DFT results

[r²SCAN] Ca4Sn3GeN8 in R-3m: formation energy per atom = -0.55 eV/atom
[r²SCAN] Al₂AuNi in P4/mmm, no. 123: formation energy per atom = -0.46 eV/atom
[r2SCAN+rVV10] KSr2SbBr8 in P2/m: formation energy per atom = -1.70 eV/atom
[r²SCAN] AgAl₄Ga₃La₂ in P4̄m2, no. 115: formation energy per atom = -0.52 eV/atom